Computed values

Within r²SCAN-D4//rev-vdW-DF2, solid Ga(Me)3 (molecular crystal, space group C2/c, Z = 8 in the primitive cell) (remark: the same calculation in rev-vdW-DF2 missed its lab check on differences between like compounds) is found to have a static sublimation energy (no vibrations) of 58.5 kJ/mol, a sublimation enthalpy at 298 K of 50.7 kJ/mol and a D4 dispersion part of the static sublimation energy of 27.5 kJ/mol.
Within r²SCAN-D4//rev-vdW-DF2, solid Zn(C19H27N2)(Me) (C19H27N2 has SMILES c1ccc([N-]C2CCCCC2)c(=NC2CCCCC2)cc1) (molecular crystal, space group P-1, Z = 4 in the primitive cell) (remark: the same calculation in rev-vdW-DF2 missed its lab check on differences between like compounds) is found to have a static sublimation energy (no vibrations) of 131.0 kJ/mol, a sublimation enthalpy at 298 K (estimated as the static energy minus 2RT) of 126.0 kJ/mol and a D4 dispersion part of the static sublimation energy of 90.1 kJ/mol.
solid Ru(C6H5O)(C5H5) (C6H5O has SMILES [O-]C=C1C=CC=C1) (molecular crystal, space group P212121, 4 formula units per primitive cell, hypothetical packing copied from the Fe analogue) was studied in r²SCAN-D4//rev-vdW-DF2 (remark: the same calculation in rev-vdW-DF2 missed its lab check on differences between like compounds), where its static sublimation energy (no vibrations) equals 95.9 kJ/mol, its sublimation enthalpy at 298 K equals 89.4 kJ/mol and its D4 dispersion part of the static sublimation energy equals 53.0 kJ/mol.
solid Ca(C9H19N4)2 (C9H19N4 has SMILES CC(=CC(C)=NN(C)C)[N-]N(C)C) (molecular crystal, space group P21/c, 4 formula units per primitive cell) was studied in r²SCAN-D4//rev-vdW-DF2 (remark: the same calculation in rev-vdW-DF2 missed its lab check on differences between like compounds), where its static sublimation energy (no vibrations) equals 132.1 kJ/mol, its sublimation enthalpy at 298 K (estimated as the static energy minus 2RT) equals 127.1 kJ/mol and its D4 dispersion part of the static sublimation energy equals 91.0 kJ/mol.
solid In(iPr-amd)3 (molecular crystal, space group R3, 1 formula unit per primitive cell, an ordered model of a disordered crystal) was studied in r²SCAN+rVV10//rev-vdW-DF2 (remark: the same calculation in rev-vdW-DF2 missed its lab check on differences between like compounds), where its static sublimation energy (no vibrations) equals 143.3 kJ/mol and its sublimation enthalpy at 298 K equals 140.5 kJ/mol.
solid Ni(C7H14NS2)2 (C7H14NS2 has SMILES CCCN(CCC)C(=S)[S-]) (molecular solid with P-1 symmetry, 2-formula-unit primitive cell, idealized ordered version of a disordered crystal) was studied in PBE0-D4//rev-vdW-DF2 (remark: the same calculation in rev-vdW-DF2 missed its lab check on differences between like compounds), where its static sublimation energy (no vibrations) equals 165.3 kJ/mol, its sublimation enthalpy at 298 K equals 162.0 kJ/mol and its D4 dispersion part of the static sublimation energy equals 177.9 kJ/mol.
solid Sn(C5H11)2Cl2 (C5H11 has SMILES [CH2-]CCCC) (molecular crystal, space group P212121, 4 formula units per primitive cell, an ordered model of a disordered crystal) was studied in r²SCAN+rVV10//rev-vdW-DF2 (remark: the same calculation in rev-vdW-DF2 missed its lab check on differences between like compounds), where its static sublimation energy (no vibrations) equals 126.2 kJ/mol and its sublimation enthalpy at 298 K (estimated as the static energy minus 2RT) equals 121.3 kJ/mol.
Within rev-vdW-DF2, solid Sc(hfac)3 (molecular crystal, space group P-3, 6 formula units per primitive cell, hypothetical packing copied from the Mo analogue) (remark: this method missed its lab check on differences between like compounds; this functional's sublimation energies depend on the pseudopotentials) is found to have a static sublimation energy (no vibrations) of 127.3 kJ/mol, a sublimation enthalpy at 298 K of 121.6 kJ/mol, an energy to separate the crystal into unrelaxed molecules of 131.4 kJ/mol and an energy change of a free molecule on relaxing from its shape in the crystal of -4.1 kJ/mol.